Calculations on monoclinic TeSe₅ (P2, No. 3) with MS2 (remark: doubtful: it includes the strain energy of another functional's geometry) yield an energy relative to the C2 order with 33% unlike pairs of -5.981 meV/atom.